Q: What does scalar-relativistic r²SCAN give for a pair of neutral P and Pd atoms in vacuum (lowest electronic state found, classical scattering by the repulsive part of the potential, P striking Pd at rest, by laboratory energy) (remark: not checked against measurements)?
A: The nuclear stopping cross section (at 129 eV) is 162 eV Å², the nuclear stopping cross section (at 387 eV) is 311 eV Å², the nuclear stopping cross section (at 1291 eV) is 537 eV Å² and the nuclear stopping cross section (at 3873 eV) is 778 eV Å².

Task: estimate the scalar-relativistic r²SCAN result for a pair of neutral Cl and Sc atoms in vacuum (lowest electronic state found, classical scattering by the repulsive part of the potential, Cl striking Sc at rest, by laboratory energy) (remark: not checked against measurements).
Answer: nuclear stopping cross section (at 179 eV) 298 eV Å², nuclear stopping cross section (at 537 eV) 521 eV Å², nuclear stopping cross section (at 1789 eV) 802 eV Å² and nuclear stopping cross section (at 5366 eV) 1050 eV Å²